Calculated properties

Formula  Symmetry  Case  Functional  Result
TiSnSSe3  Pm  sheet, 2 layers  PBE+D3(BJ)  average nearest-neighbor distance 2.540 angstrom; separation of the outermost nuclei along the surface normal 9.138 angstrom; average spacing between neighboring layers 5.973 angstrom
AlIn2GaSe4  -  sheet  PBE  average nearest-neighbor distance 2.522 angstrom; separation of the outermost nuclei along the surface normal 5.167 angstrom; lattice parameter a 7.847 angstrom; unit-cell parameter b 13.58 angstrom; average distance from In to its 4 nearest neighbors 2.679 angstrom; average distance from Al to its 4 nearest neighbors 2.512 angstrom